hybrid DFT (HSE06) predicts that LiAgFe₂Te₄ (I4̄) has a calculated E_gap of 1.30 eV.
hybrid DFT (HSE06) predicts that Ca₄V₃O₇ (R3̄) has a calculated E_gap of 3.24 eV.